DFT results

r²SCAN gives monoclinic Na2SrSn4 intermetallic (C2/c, monoclinic) a Sn 5s orbital occupancy per atom of 1.6, an occupied Sn 5s band centre relative to E_F of -7.14 eV, a Sn 5p orbital occupancy per atom of 3.0 and an occupied Sn 5p band centre relative to E_F of -2.37 eV.